Calculated properties

| crystal | symmetry | system | theory | remark | result |
|---|---|---|---|---|---|
| ThSbI | Pmmn, no. 59 | - | optB86b-vdW | - | energy of formation -0.84 eV per atom |
| LiInAlGeSb | R3m | - | r²SCAN+rVV10 | - | density 4.70 g/cm³; energy above competing phases 25 meV/atom; cohesive energy 3.24 eV/atom |
| Li2MgSi4Se2S2 | P-3m1, no. 164 | - | r²SCAN+rVV10 | - | bulk modulus 62 GPa |
| Sc3AgO | Pm-3m, no. 221 | - | r²SCAN | - | density 5.08 g/cm³; energy above competing phases 38 meV/atom; cohesive energy 5.00 eV/atom; states at Fermi level 0.75 per eV per atom |
| Pr2Fe2O3Te2 | I4/mmm, no. 139 | - | HSE06 | 4f levels left out | calculated band gap 2.23 eV |
| Sc2ReTc3 | P63/mmc, no. 194 | (21-30) slab | r²SCAN | - | work function 3.90 eV |
| MgBe3Te4 | Pmn21, no. 31 | - | G0W0 with spin-orbit coupling | - | calculated band gap 3.38 eV |
| Mn3ScO6 | Ia-3 | - | r²SCAN | - | bulk modulus 170 GPa |
| W2MoO7F2 | C2, no. 5 | - | r²SCAN | - | least plasma energy over polarisations 3.94 eV; ratio of the second-greatest to the greatest of the three principal plasma energies 0.91; share of sunlight that a flat surface absorbs 47 %; transmittance of daylight through a film 200 nm thick 12 %; plasmonic quality −ε1/ε2 at 555 nm 0.00; reflectance at 555 nm 11 % |
| C36 TaZn2 | P63/mmc | - | the Boltzmann equation for a metal (on r²SCAN's electron-phonon coupling, with PBEsol's spin-orbit correction) | - | mean free path of electrons at 300 K in r2SCAN, with any correction for spin-orbit coupling 9.7 nm; phonon-limited resistivity at 300 K in r2SCAN, with any correction for spin-orbit coupling 31.50 μΩ cm; resistivity at 300 K of a square wire 8 nm wide in r2SCAN, with any correction for spin-orbit coupling 60.6 μΩ cm; Drude lifetime of the electrons at 300 K 20.7 fs; ratio of the highest to the lowest resistivity by direction in r2SCAN, with any correction for spin-orbit coupling 1.09; phonon-limited resistivity at 300 K along the best direction in r2SCAN, with any correction for spin-orbit coupling 29.73 μΩ cm |
| Au6Sn7Si3P12 | C2, no. 5 | - | phonons at Γ and the response to a field (r²SCAN+rVV10) | - | static permittivity, as AMSET was given it 31.4; polar phonon's effective energy 11 meV |
| ordered K0.5Na0.5Si | P21/c, no. 14 | temperature: 300 | Boltzmann equation in PET-MAD, on a structure that the potential relaxed and DFT didn't | - | mean width of the phonons, as a share of their frequency, at 300 K by the Boltzmann equation in a learned potential 9.20 % |
| Zn2GeAs2I2 | P-4m2, no. 115 | - | r²SCAN+rVV10 | - | energy of formation -0.39 eV per atom |
| LiGa2SbTe2 | I-4m2, no. 119 | - | r²SCAN+rVV10 | - | density 4.99 g/cm³; energy above competing phases 19 meV/atom; cohesive energy 3.11 eV/atom |
| Na2SnGeI3Br3 | P21/m | - | r²SCAN+rVV10 | - | net moment 0.00 μB per atom |
| molybdomenite (PbSeO3) | - | - | HSE06, on the structure from r²SCAN+rVV10 | - | electronic permittivity in HSE06 4.22 |